Simulation summary

With PBEsol, we obtain for Ni$_\text{Co}$ (next to 6 Co, 1 Ge and 6 Si) in Co$_{4}$GeSi$_{3}$ (space group R3) (with 6.25% nickel) an a-axis lattice constant of 6.251 Å, a lattice parameter c of 7.718 Å, a mean dopant-site bond length (CN = 13) of 2.544 Å and a relative variation of the volume per atom of 0.245 %.